Computed values

* hafnium disulphide [P-3m1], 1T polytype, shear on the (0001) plane along [-1100], all other stress components relaxed: r²SCAN+rVV10 (remark: the indices depend on the axes' setting, which may be turned 180° about c from the usual one) gap between the layers (at 0% shear strain) 3.000 Å, gap between the layers (at 1.4% shear strain) 3.001 Å, gap between the layers (at 3.5% shear strain) 3.016 Å, gap between the layers (at 7% shear strain) 3.064 Å, gap between the layers (at 10.5% shear strain) 3.139 Å, gap between the layers (at 12.2% shear strain) 3.184 Å